Computed values

[HSE06 hybrid DFT] NiTaSi in F-43m, at 5 GPa: density of states within about 0.2 eV of the Fermi level = 0.505 states/eV per atom, mean Fermi velocity = 5.162 10⁵ m/s
[DFT (PBEsol)] LuO3 in Cmcm, -1% biaxial strain in the (001) plane: density of states within about 0.2 eV of the Fermi level = 1.069 states/eV per atom, energy relative to the unstrained cell = 0.578 meV/atom, mean in-plane stress, positive in tension = -1.083 GPa